First-principles data

According to r²SCAN on HSE06 geometries, the N-Si pair (N_O–Si_Ge) in rutile GeO₂ in P4₂/mnm (charge 0, spin 1/2, about C2v symmetry, nucleus: O with 1 Si at 1.80 Å and 2 Ge at 1.89 to 1.93 Å, 2.58 Å from the atom with the most spin, mean of 4 alike) has a C_Q(¹⁷O) of 7.24 MHz and a net spin within the atom's Voronoi cell of 0.018 electrons.
According to LAK ΔSCF on r²SCAN geometries, an O atom (of a hydroxyl; neighbours Ga at 1.90 Å (which has 4 O), Zn at 2.11 Å (5 O), Zn at 2.14 Å (5 O); H at 1.000 Å; 1.0 Å from the defect) at interstitial H (charge +1; as a hydroxyl; nearest metals Ga at 2.3 Å, Zn at 2.4 Å, Ga at 2.5 Å, Ga at 2.5 Å and Zn at 2.6 Å) in amorphous Ga-Zn oxide (Ga:Zn = 2:1) (remark: a learned potential made the glass; without the cell's charged background, about 0.2 eV higher per unit of positive charge) has an oxygen 1s core-level binding energy minus its mean value in the film without defects of 0.80 eV.
At the ωB97M-V without VV10//ωB97X-D3(BJ) level, gaseous SbCl3(PMe3) (name: trichloro(trimethylphosphine)antimony) (remark: not checked against measurements) shows an orientationally averaged static electronic polarizability of 23.0 Å^3.
According to ωB97M-V//r²SCAN+rVV10, the reaction O-H* + O-Fe(iPr-amd)* → (O)2Fe* + HiPr-amd (later ligand exchange; following O-H* + Fe(iPr-amd)2 → O-Fe(iPr-amd)* + HiPr-amd; the grafted Fe is bonded to one O of the surface; iPr-amd = N,N'-diisopropylacetamidinato) on non-crystalline SiO₂ with 4.1 surface OH per nm² (1.45 nm² cell) (remark: r2SCAN+rVV10 missed its lab check on barriers; a lower path may exist; may be largely strain; one patch of a glass that a learned potential made) has an activation energy of 0.19 eV, a barrier for the back reaction of the adsorbed products of 1.19 eV and a max(E_j − E_i) over all states i and later states j of the reaction path, including the desorbed state of 2.40 eV.
At the DD-PBE0 on HSE06 geometries level, Ni at the Ti position in rutile (TiO₂) (charge +1, spin 1/2, about C1 symmetry, nucleus: Ti with 6 O at 1.82 to 2.24 Å, 2.24 Å from the atom with the most spin) (remark: this charge is never the stable one; the ground state is unsure) shows a net spin within the atom's Voronoi cell of -0.015 electrons.
At the r²SCAN + T-matrix and Boltzmann transport level, Hf on Mg's site in MgO in Fm-3m (charge +1, 1 unpaired electron, no free-carrier scattering, 1e20 defects/cm³) (remark: this method missed its lab check on dopants that give free carriers; the defect's scattering is probably a little low; leaves out scattering by the defect's spin or reorientation) shows a lattice thermal conductivity κ_L at 300 K for a boundary mean free path of 20 nm of 15.3 W/m·K, a lattice thermal conductivity κ_L at 300 K for a boundary mean free path of 100 nm of 21.9 W/m·K and a lattice thermal conductivity κ_L at 300 K for a boundary mean free path of 1000 nm of 27.2 W/m·K.
According to HSE06, a B interstitial defect in orthorhombic Sb₂Se₃ has a B–Se nearest-neighbour bond length for charge +3 of 2.04 Å, a B–Se nearest-neighbour bond length for charge +1 of 2.03 Å and a B–Se nearest-neighbour bond length for charge -1 of 2.03 Å.
According to HSE06, the Sn-vacancy pair (Sn_Ge–Vac_Si) in zincblende SiGe (an ordered alloy, charge -1, spin 1/2, about Cs symmetry) (remark: sensitive to the k-mesh) has a sum of Ge atomic spin populations of 0.58 electrons, a sum of Si atomic spin populations of 0.42 electrons and a sum of Sn atomic spin populations of -0.01 electrons.
According to r2SCAN, an added sulfur atom in amorphous W₂N (in one cell, at the highest saddle of the easiest endless path, with nearby atoms W 2.29, W 2.35, W 2.38, W 2.40, W 2.40, N 2.48, N 2.59 Å away) (remark: a learned potential made the glass; no mode is imaginary here, as the unstable one also moves the host) has a lowest of the three normal-mode frequencies of sulfur in a rigid host of 290 cm⁻¹, a second-highest of the three vibrational frequencies of S in the frozen host of 387 cm⁻¹ and a sulfur vibrational wavenumber in the fixed host (highest of three modes) of 482 cm⁻¹.
According to r²SCAN on HSE06 geometries, the F-N pair (F_O–N_O) in cubic Y₂O₃ (charge -1, spin 1/2, about C1 symmetry, nucleus: Y with 6 O at 2.28 to 2.34 Å, 3.84 Å from the atom with the most spin) (remark: hardly checked against measurements for such a metal; this charge is never the stable one; the orbital term is left out, and may be large; the isotropic part lacks core polarization) has an isotropic part of the ⁸⁹Y hyperfine tensor of -24.9 MHz and an anisotropic ⁸⁹Y hyperfine parameter b (A∥ = a + 2b) of -1.35 MHz.
At the LAK with a full core hole on r²SCAN geometries level, an O atom (neighbours In at 2.14 Å (which has 4 O), In at 2.21 Å (6 O), In at 2.27 Å (5 O), In at 2.27 Å (6 O); 2.16 Å from the defect) at an O vacancy (charge +2; the missing O was bonded to 3 In and 1 Ga; nearest metals In at 2.1 Å, In at 2.2 Å, In at 2.6 Å, Ga at 2.6 Å and In at 3.6 Å) in amorphous In-Ga-O with In:Ga = 3:1 (1 eV broadening, energy scale calibrated to ZnO's measured peak) (remark: not checked against measurements; a learned potential made the glass) shows a cross section at the 1st of 2 maxima in the O K-edge NEXAFS spectrum of 1.18 Mb and a X-ray absorption cross-section σ at the 2nd of 2 O K-edge peaks of 0.84 Mb.
According to r²SCAN on HSE06 geometries, the F-Ti pair (F_O–Ti_Zr) in monoclinic ZrO₂ in P2₁/c (charge 0, spin 1/2, on the O site with 3 Zr at a mean 2.09 Å, about C1 symmetry, nucleus: O with 1 Ti at 2.03 Å and 2 Zr at 2.05 to 2.11 Å, 2.03 Å from the atom with the most spin) (remark: in a test radical the isotropic part was over 25% off the all-electron value) has an isotropic ¹⁷O hyperfine constant A_iso of 2.16 MHz and a ¹⁷O anisotropic hfi parameter (A∥ − a)/2 of -1.83 MHz.
At the r²SCAN+rVV10 level, an O atom (in C2F3O2; bonded to C, and to Sn of the surface) of the adsorbed product of the step OH* + CF3COOH → O2CCF3* + H2O on hydroxylated rutile SnO₂(110) with surface densities of 4.7 terminal and 4.7 bridging OH per nm² (coverage 0.78 per nm²) (remark: the product may have lower forms) shows a d(O–C) of 1.28 Å, an O–Sn(surf) bond length of 2.08 Å and a height z (z = 0 at the top heavy atom of the adsorbate-free surface) of 0.1 Å.
According to HSE06, the Ga-vacancy pair (Ga_Al–Vac_Al) in 2H-AlN (net spin 1 μB at charge -2 and 0 μB at charge -3, in a metastable form at charge -2) (remark: such values missed their lab check) has an emission bandwidth at 0 K for electron capture by a center of charge -2 of 0.52 eV and a luminescence band width at 0 K for capture of a hole by the defect with charge -3 of 0.44 eV.
At the HSE06 level, the N-Ta pair (N_O–Ta_Hf) in monoclinic HfO₂ in P2₁/c (on the O site with 4 Hf neighbours at a mean 2.20 Å, net spin 0 μB at charge 0 and 1 μB at charge -1) (remark: such energies were too low in their lab check) shows a vertical optical ionization energy, electron to the conduction band, initial charge state -1 of 1.52 eV.
At the r²SCAN molecular dynamics level, the recoil ejection of N from the surface of initially bare Ru(0001), then modified (added N: 1.3 per nm²) (kick along the outward normal to the N atom, which has 3 N-Ru bonds to the surface and is outermost, 0.76 nm² cell at 0 K) (remark: not checked against measurements) shows an outward kinetic energy of escaped nitrogen (estimated, 6.583 eV recoil) of 0.16 eV and an outward kinetic energy of escaped nitrogen (estimated, 9.029 eV recoil) of 2.69 eV.